atomic Cl adlayer on Mo(321), 1.11 nm² cell / rev-vdW-DF2 / work function Φ at 12.6 nm⁻²: 5.29 eV / mean Bader charge per adsorbate at 12.6 per nm²: -0.51 e / work function Φ at 13.5 nm⁻²: 5.68 eV / mean Bader charge per adsorbate at 13.5 per nm²: -0.49 e
adlayer of acac on Ni/Si-terminated NiSi(010) (axes b < a < c), 1.73 nm² cell, acac: acetylacetonate / rev-vdW-DF2 / work function Φ at 2.3 nm⁻²: 4.03 eV / mean Bader charge per adsorbate at 2.3 per nm²: -2.19 e / work function Φ at 2.9 nm⁻²: 3.83 eV / mean Bader charge per adsorbate at 2.9 per nm²: -1.76 e / work function Φ at 3.5 nm⁻²: 3.98 eV / mean Bader charge per adsorbate at 3.5 per nm²: -1.58 e
an adlayer of CH3O on Si-terminated C49-TiSi2(021) (axes a < c < b), 1.36 nm² cell / rev-vdW-DF2 / work function Φ at 0.7 nm⁻²: 4.52 eV / mean Bader charge per adsorbate at 0.7 per nm²: -0.80 e / work function Φ at 3.7 nm⁻²: 3.24 eV / mean Bader charge per adsorbate at 3.7 per nm²: -0.82 e / work function Φ at 5.2 nm⁻²: 3.32 eV / mean Bader charge per adsorbate at 5.2 per nm²: -0.83 e
pseudomorphic Al overlayer on Pt(110), 2 monolayers / r2SCAN+rVV10 (remark: the program warned about an electronic state; the slab's magnetism may be an artefact) / workfunction: 4.47 eV / closest film–substrate contact to Pt, first film layer: 2.55 Å / first-layer Bader charge per atom: 1.77 e / magnitude of the Hirshfeld spin moment per top-layer atom: 0.00 μB
initially bare Cu(110), after adsorbing 5.6 H per nm², 0.72 nm² cell / RPBE//r2SCAN+rVV10 (remark: r2SCAN+rVV10 missed its lab check on level shifts) / work function (WF): 4.45 eV / Δφ vs. the unmodified surface: 0.15 eV
an adlayer of atomic F on W(110), 1.14 nm² cell / rev-vdW-DF2 (remark: may be far too high, as forms that rebuild the surface were set aside) / work function Φ at 22.8 nm⁻²: 7.69 eV / mean Bader charge per adsorbate at 22.8 per nm²: -0.58 e
NO-covered Al/Co-terminated CoAl(110), 0.91 nm² cell / rev-vdW-DF2 (remark: lies above a mixture of thinner and denser layers in rev-vdW-DF2) / work function Φ at 11.0 nm⁻²: 5.56 eV / mean Bader charge per adsorbate at 11.0 per nm²: -0.58 e / work function Φ at 16.5 nm⁻²: 6.42 eV / mean Bader charge per adsorbate at 16.5 per nm²: -0.62 e
clean RuAl(110) surface after uptake of 16.0 H atoms/nm², 1.00 nm² cell / rev-vdW-DF2//r2SCAN+rVV10 (remark: r2SCAN+rVV10 missed its lab check on level shifts; r2SCAN+rVV10's magnetism here may be an artefact) / work function (WF): 5.12 eV / Δφ vs. the unmodified surface: 0.19 eV
an adlayer of atomic N on Si-terminated tetragonal WSi2(112), 1.24 nm² cell / rev-vdW-DF2 (remark: the surface itself rearranges; may be far too high, as forms that rebuild the surface were set aside) / work function Φ at 12.1 nm⁻²: 5.11 eV / mean Bader charge per adsorbate at 12.1 per nm²: -2.08 e / work function Φ at 12.9 nm⁻²: 5.08 eV / mean Bader charge per adsorbate at 12.9 per nm²: -2.05 e
an adlayer of atomic I on Si-terminated NbSi2(10-12), 1.53 nm² cell / rev-vdW-DF2 / work function Φ at 5.2 nm⁻²: 4.75 eV / mean Bader charge per adsorbate at 5.2 per nm²: -0.40 e
CH3C adlayer on the Si-terminated (10-11) surface of hexagonal MoSi2, 1.07 nm² cell / rev-vdW-DF2 / work function Φ at 0.9 nm⁻²: 4.82 eV / mean Bader charge per adsorbate at 0.9 per nm²: -1.68 e / work function Φ at 2.8 nm⁻²: 4.50 eV / mean Bader charge per adsorbate at 2.8 per nm²: -1.57 e / work function Φ at 3.7 nm⁻²: 4.39 eV / mean Bader charge per adsorbate at 3.7 per nm²: -1.58 e
an adlayer of atomic F on Al/Ir-terminated IrAl(110), 1.02 nm² cell / rev-vdW-DF2 (remark: the surface itself rearranges) / work function Φ at 9.8 nm⁻²: 6.72 eV / mean Bader charge per adsorbate at 9.8 per nm²: -0.85 e
pseudomorphic Ta overlayer on Ir(110), 2 monolayers / r2SCAN+rVV10 / workfunction: 4.15 eV / closest film–substrate contact to Ir, first film layer: 2.74 Å / first-layer Bader charge per atom: 0.80 e / magnitude of the Hirshfeld spin moment per top-layer atom: 0.40 μB / surface-layer d-band centre with respect to the Fermi level: 0.98 eV
adsorbed layer of H atoms on Co/Si-terminated CoSi(100), 1.17 nm² cell / rev-vdW-DF2 / work function Φ at 20.5 nm⁻²: 4.40 eV / mean Bader charge per adsorbate at 20.5 per nm²: -0.38 e
Hf single atom on freestanding graphene with a one-hexagon pore whose 6 edge atoms are singly passivated by H, where it lands, in a periodic sheet of 72 atoms / r2SCAN+rVV10 / E_vac − E_F on the atom's side: 3.71 eV
CN adlayer on the Al-terminated θ-CuAl2(001) surface, 1.46 nm² cell / rev-vdW-DF2 / work function Φ at 0.7 nm⁻²: 4.07 eV / mean Bader charge per adsorbate at 0.7 per nm²: -1.13 e / work function Φ at 2.7 nm⁻²: 4.41 eV / mean Bader charge per adsorbate at 2.7 per nm²: -1.11 e
one cesium atom on an unsupported, defect-free monolayer of 1H-NbS2, where it lands, in a periodic sheet of 48 atoms / rev-vdW-DF2 / E_vac − E_F on the atom's side: 4.49 eV
an adlayer of NH3 on Al/Ni-terminated NiAl(110), 0.94 nm² cell / rev-vdW-DF2 / work function Φ at 4.3 nm⁻²: 2.35 eV / mean Bader charge per adsorbate at 4.3 per nm²: -0.14 e / work function Φ at 5.3 nm⁻²: 2.23 eV / mean Bader charge per adsorbate at 5.3 per nm²: -0.16 e / work function Φ at 6.4 nm⁻²: 2.19 eV / mean Bader charge per adsorbate at 6.4 per nm²: -0.18 e
one rhodium atom on an unsupported, defect-free monolayer of 1H-NbS2, where it lands, in a periodic sheet of 48 atoms / rev-vdW-DF2 / E_vac − E_F on the atom's side: 5.91 eV
pseudomorphic Fe overlayer on Mo(100), 3 monolayers / r2SCAN+rVV10 (remark: the slab's magnetism may be an artefact) / workfunction: 4.04 eV / closest film–substrate contact to Mo, first film layer: 2.65 Å / first-layer Bader charge per atom: -0.05 e / magnitude of the Hirshfeld spin moment per top-layer atom: 3.24 μB / surface-layer d-band centre with respect to the Fermi level: -1.32 eV
atomic N adlayer on Si-terminated CoSi2(111), 1.12 nm² cell / rev-vdW-DF2 (remark: the surface itself rearranges; lies above a mixture of thinner and denser layers in rev-vdW-DF2; may be far too high, as forms that rebuild the surface were set aside) / work function Φ at 8.1 nm⁻²: 4.91 eV / mean Bader charge per adsorbate at 8.1 per nm²: -1.91 e / work function Φ at 9.9 nm⁻²: 5.03 eV / mean Bader charge per adsorbate at 9.9 per nm²: -2.02 e
adsorbed AlCl on the (0001) surface of cobalt, 0.85 nm² cell / rev-vdW-DF2 (remark: a forced packing, past saturation; the program warned about an electronic state) / work function Φ at 11.8 nm⁻²: 4.67 eV / mean Bader charge per adsorbate at 11.8 per nm²: 0.87 e
adsorbed layer of C6H6 on Al-terminated Al3Ti(110), 1.4 nm² cell / rev-vdW-DF2 (remark: the surface itself rearranges; at best metastable in rev-vdW-DF2; a forced packing, past saturation) / work function Φ at 4.3 nm⁻²: 4.43 eV / mean Bader charge per adsorbate at 4.3 per nm²: -1.31 e
Si-terminated ZrSi2(021) surface with an adsorbed SiF layer (lattice constants c < a < b), 0.92 nm² cell / rev-vdW-DF2 / work function Φ at 8.7 nm⁻²: 6.24 eV / mean Bader charge per adsorbate at 8.7 per nm²: -0.15 e / work function Φ at 10.9 nm⁻²: 6.57 eV / mean Bader charge per adsorbate at 10.9 per nm²: -0.09 e / work function Φ at 14.2 nm⁻²: 6.75 eV / mean Bader charge per adsorbate at 14.2 per nm²: -0.08 e